First-principles data

GFN1-xTB (tight binding) predicts that SnSiGe2 (P3m1) (+3.6% uniaxial strain along [1-100]) has an energy relative to the unstrained cell of 5.897 meV/atom and a uniaxial stress, positive in tension of 2.191 GPa.
LDA predicts that rhombohedral ordered ZnSn0.5Ge0.5O3 (R3) (+2% uniaxial strain along [0001]) has an energy relative to the unstrained cell of 2.569 meV/atom and a uniaxial stress, positive in tension of 4.049 GPa.
PET-OMat-S+D3(BJ) (machine-learned potential) predicts that trigonal Bi6TeSe5 (P3m1) (-1% biaxial strain in the (0001) plane) has an energy relative to the unstrained cell of 0.943 meV/atom and a mean in-plane stress, positive in tension of -0.512 GPa.
PET-OMat-S (machine-learned potential) predicts that rhombohedral ordered Ge0.25Si0.75 (R3m) (+2% biaxial strain in the (0001) plane) has an energy relative to the unstrained cell of 9.754 meV/atom and a mean in-plane stress, positive in tension of 3.578 GPa.
PBE+SOC gives tetragonal WO3 (P4/nmm) (-1.5% biaxial strain in the (100) plane, other dimensions held) (remark: doubtful: it includes the strain energy of another functional's geometry) an energy relative to the unstrained cell of 17.69 meV/atom.
GFN1-xTB (tight binding) gives orthorhombic ordered Sn0.5Ge0.25Si0.25 (Pmm2) (+1.5% biaxial strain in the (100) plane, other dimensions held) an energy relative to the unstrained cell of 5.845 meV/atom and a mean in-plane stress, positive in tension of 2.135 GPa.
PET-OMat-S (machine-learned potential) predicts that tetragonal ordered W0.75Mo0.25O3 (P4/mmm) (-1% biaxial strain in the (110) plane) has an energy relative to the unstrained cell of 3.676 meV/atom and a mean in-plane stress, positive in tension of -4.206 GPa.
PET-OMat-S+D3(BJ) (machine-learned potential) gives YLaCl6 (P-6) (+3% biaxial strain in the (0001) plane) an energy relative to the unstrained cell of 4.771 meV/atom and a mean in-plane stress, positive in tension of 0.944 GPa.